DFT results

Ti4Ag in I4/mmm, +3% shear strain between [100] and [001]; PET-OMat-S (machine-learned potential) (remark: without LO-TO splitting); highest zone-center phonon: 251 cm⁻¹